compound  space group  case  functional  result
AlSiO3  P-31m, #162  -  r2SCAN (on a learned potential's structures, which DFT didn't relax again where its forces were small, with any size correction from that potential's own relaxations)  migration barrier for interstitial Cu along the easiest path 0.126 eV
CaGaGeH  P3m1  -  r²SCAN  formation energy -0.53 eV/atom
CuZnGaS3  I-42d, #122  (110) face  r²SCAN  surface energy 0.55 J/m2
HfTa2C3  Immm, #71  (010) face, slab: large  the study of adsorption in BEEF-vdW (on RPBE's structures)  spread of the adsorption energy of O over BEEF-vdW's ensemble 0.43 eV
AgCuZnSnTe4  I-4, #82  -  the study of doping limits (r2SCAN, against HSE06's band edges)  n-type doping limit below the conduction-band bottom 0.105 eV; p-type doping limit above the valence-band top -0.03 eV
YInTe3  C2/m, #12  (100) face, slab: large  the study of adsorption in HSE06+D4 (starting from r2SCAN+rVV10's structures)  adsorption energy of CO by HSE06+D4 -0.65 eV
Y3Te2  R-3m, #166  -  r²SCAN  bulk modulus 56 GPa
Y2CS  R-3m  -  the study of doping limits (r2SCAN, against HSE06's band edges)  n-type doping limit below the conduction-band bottom -1.40 eV